RuAl/Hf$_{0.5}$Zr$_{0.5}$O$_2$/RuAl capacitor (polar Pca2_1 (001) film, (110) electrodes, short-circuited), 8 cation planes thick, ordered alloy, CsCl-type RuAl strained to fit the film, abrupt single-domain model, polarization counted from cubic fluorite, with 1 O removed for each outermost cation at its top interface, polarized toward the top interface, at the interface that the polarization points toward; r2SCAN+rVV10 (remark: not checked against measurements; the film reconstructed here); number of contacts per unit area between film Zr and electrode Ru atoms 8.8 per nm²; minimum d(Zr–Ru) across the interface (film Zr, electrode Ru) 2.48 Å; average Zr–Ru contact length (Zr in the film, Ru in the electrode) 2.95 Å; number of contacts per unit area between film Hf and electrode Ru atoms 7.6 per nm²; minimum d(Hf–Ru) across the interface (film Hf, electrode Ru) 2.54 Å; average Hf–Ru contact length (Hf in the film, Ru in the electrode) 2.82 Å